{"compound": "CdBH5", "space_group": "C2/c", "system": "(001) plane strained biaxially by -1%", "method": "DD-PBE0", "calculated smallest direct gap [eV]": 4.337}
{"compound": "ZrTi2V6", "space_group": "C2/m", "system": "at a pressure of 10 GPa", "method": "PBEsol", "lattice constant a [Å]": 9.150, "lattice constant b [Å]": 4.272, "lattice constant c [Å]": 6.561, "density [g/cm³]": 6.597, "mean distance to the nearest neighbour [Å]": 2.495, "shortest distance from Ti to its first shell of neighbours [Å]": 2.504}
{"compound": "Ni5CuSb2", "space_group": "R3m", "system": "R3m-ordered, unlike-pair fraction 75%", "method": "optPBE-vdW", "remark": "doubtful: it includes the strain energy of another functional's geometry", "energy of formation [eV per atom]": 0.00}
{"compound": "YNiLi", "space_group": "Pmma", "method": "HSE06", "density of states within about 0.2 eV of the Fermi level [states/eV per atom]": 0.579}
{"compound": "ordered In0.75Ga0.25Se", "space_group": "P3m1", "method": "LDA", "remark": "doubtful: the gap is so narrow that the bands may be inverted", "mean electron mass [electron masses]": 0.06}
{"compound": "CoPtNi2Al4", "space_group": "I4mm", "method": "PET-OMat-S (machine-learned potential)", "volume [Å³ per atom]": 12.7}
{"compound": "InGa3SbAs3", "space_group": "P1", "method": "LC-ωPBE", "calculated smallest direct gap [eV]": 5.044}
{"compound": "CsRb2TcO4", "space_group": "I-4", "method": "PBEsol", "remark": "doubtful", "hole mass (harmonic mean over directions) [m_e]": 4.752}